At the DD-r2SCANH level, orthorhombic ZnHgCd$_2$S$_4$ (space group Pmm2, no. 25) shows a computed band gap of 2.1 eV. According to DD-r2SCANH, tetragonal Ca$_2$LiPSe (space group P4/mmm, no. 123) (-3% biaxial strain in the (001) plane) has a computed band gap of 2.6 eV. At the r²SCAN level, trigonal MoWNbO$_9$ (space group P3m1, no. 156) shows a computed band gap of 0.0 eV. At the M06-HF level, rock-salt MgSe (+3% biaxial strain in the (110) plane) shows a computed band gap of 7.1 eV. As measured, unstrained MgSe (zincblende, F-43m) has a band gap of 4.0 eV. According to DD-r2SCANH, rhombohedral SnC (space group R3m, no. 160) has a computed band gap of 1.6 eV. According to WC, tetragonal InAu$_5$Sb (space group P4/mmm, no. 123) has a computed band gap of 0.0 eV. At the PBEsol0 level, Cd3Hg2STe4 (space group Imm2) shows a computed band gap of 1.1 eV. At the GGA-PBEsol level, Ga3P2As (space group P3m1) (+3% biaxial strain in the (0001) plane, other dimensions held) shows a computed band gap of 0.7 eV. At the r2SCAN+SOC level, Nb4N3 (space group R-3m) shows a computed band gap of 0.0 eV. As measured, Nb4N3 (tetragonal, I4/mmm) has a band gap of 0 eV (a metal, no gap). At the GGA-PBEsol level, orthorhombic Ti$_3$WC$_4$ (space group Amm2, no. 38) shows a computed band gap of 0.0 eV. At the MN15-L level, rhombohedral TlCdSbTe (space group R3m, no. 160) shows a computed band gap of 0.0 eV. At the r2SCAN+rVV10 level, HfSe3 (space group P21/m) (-1% biaxial strain in the (001) plane) shows a computed band gap of 0.4 eV. Experimentally, unstrained HfSe3 (ZrSe3 type, P21/m) has an optical gap of 1.02 eV (diffuse reflectance spectroscopy).